Computed values

Q: What does r²SCAN+rVV10 give for the reaction La-O + H2 → La-H + H-O of one molecule with one La-O bond in amorphous LaAlO3 (at one 2.64 Å bond picked as typical, with the attacked La bonded to 7 O, and the leaving O to 2 Al and 1 La at angles of 92° and 113° to the bond, at the transition state) (remark: a learned potential made the glass; other bonds change too; the attacked bond doesn't fully break)?
A: The QTAIM charge of the attacked La center is 2.08 e, the partial charge (Bader) on the leaving O is -1.52 e, the QTAIM charge of the molecule's attacking H atom is -0.64 e and the AIM charge on the hydrogen atom being transferred is 0.63 e.

Q: What does r²SCAN+rVV10 give for the reaction La-O + NH3 → La-NH2 + H-O of one molecule with one La-O bond in vitreous La$_{2}$Si$_{2}$O$_{7}$ (at one 2.64 Å bond picked as typical, with the attacked La bonded to 8 O, and the leaving O to 1 Si and 3 La at angles of 94°, 98° and 113° to the bond, at the transition state) (remark: a learned potential made the glass; other bonds change too; the attacked bond doesn't fully break; a higher saddle may lie on the way)?
A: The QTAIM charge of the attacked La center is 2.19 e, the partial charge (Bader) on the leaving O is -1.47 e, the Bader charge on the N atom of the molecule is -1.48 e and the AIM charge on the hydrogen atom being transferred is 0.61 e.